Calculated properties

According to SevenNet-0 (machine-learned potential), orthorhombic Ni-Cu-In compound Ni2CuIn (space group No. 47) has a wavenumber of the lowest-lying optical phonon at the Brillouin zone centre (negative if imaginary) of 95.34 cm-1. At the DFT-PBEsol level, D022 tantalum trialuminide (under biaxial strain of +2% in the (001) plane, other dimensions fixed) shows a wavenumber of the lowest-lying optical phonon at the Brillouin zone centre (negative if imaginary) of 156.1 cm-1.